Calculated properties

- the reaction AlHI* → AlH* + I* on Mo(110): harmonic transition-state theory on rev-vdW-DF2 (remark: this method missed its lab check on barriers) base-10 logarithm of the per-site reverse rate constant in s⁻¹ at 300 °C and unit coverages 9.1